- CeZrNi4 (F-43m), -1% biaxial strain in the (001) plane: PET-OMat-S (machine-learned potential) strain energy 1.377 meV/atom, direction-averaged in-plane stress σip (positive for tension) -1.554 GPa
- ferroelectric LiTaO3 (R3c), +2.25% biaxial strain in the (0001) plane: PBEsol strain energy 6.759 meV/atom, direction-averaged in-plane stress σip (positive for tension) 4.814 GPa